Compound & System & Method & Remark & Equilibrium charge state for E$_F$ = E$_{VBM}$ of a-InGaZn$_4$O$_7$ [e] & Stable charge state at the CBM of amorphous InGaZn$_4$O$_7$ [e] \\
\hline
V_O complex with 2 N replacing 2 neighboring O, near the a-Al$_2$O$_3$/a-InGaZn$_4$O$_7$ interface & 0.1 Å into the amorphous Al2O3 from interface 1 & HSE06 & one site in one model; shallow levels aren't counted; the defect moves or rebonds away from this site; includes a wider rearrangement of the stack & 4 & 0.00 \\